First-principles data

compound & symmetry & case & functional & remark & result \\
\hline
Fe3Ni4 & #166 & Ga(Fe) defect (site 2 of 2), doped with 8.33% gallium & PBEsol & - & density of states within about 0.4 eV of the Fermi energy 1.079 states/eV per atom; spin polarization near E_F -39.82 %; total magnetic moment per cell 36.06 Bohr magnetons; highest spin moment of any atom 2.415 Bohr magnetons \\
ZrSnS2Se2 & #10 & - & r²SCAN+rVV10 & doubtful & density of states within about 0.4 eV of the Fermi energy 0.100 states/eV per atom \\
Sr2TiMoO6 & #87 & - & r2SCAN & - & density of states within about 0.4 eV of the Fermi energy 0.318 states/eV per atom \\
CuS2 & Pa-3 & neutral S vacancy, 24-atom cell & r2SCAN & - & density of states within about 0.4 eV of the Fermi energy 0.519 states/eV per atom \\
marcasite FeTe2 & Pnnm & Bi substituting for Te, 1 in 16 & rev-vdW-DF2 & - & density of states within about 0.4 eV of the Fermi energy 0.447 states/eV per atom \\
Ti3NbAl2C2 & #156 & - & PBEsol & - & density of states within about 0.4 eV of the Fermi energy 0.380 states/eV per atom \\
V2H & #141 & Vac(V)× defect, 24 atoms/cell & vdW-DF-cx & - & density of states within about 0.4 eV of the Fermi energy 0.753 states/eV per atom \\
AuSn4 & #15 & As(Sn) defect, 1-in-24 replacement & r2SCAN & doubtful: this method may have relaxed the cell to another structure than the given one & density of states within about 0.4 eV of the Fermi energy 0.389 states/eV per atom \\
fcc Ir & - & Cu(Ir) defect, 1-in-27 replacement & PBEsol & - & density of states within about 0.4 eV of the Fermi energy 0.960 states/eV per atom \\
In2BP2As & #119 & In(As)× defect, 30 atoms/cell & LAK & doubtful & density of states within about 0.4 eV of the Fermi energy 0.234 states/eV per atom \\
SrRuO3 & #63 & V(Ru)× defect, 30 atoms/cell & PBE & - & density of states within about 0.4 eV of the Fermi energy 0.745 states/eV per atom \\
CSi3 & #156 & - & LDA & - & density of states within about 0.4 eV of the Fermi energy 0.230 states/eV per atom \\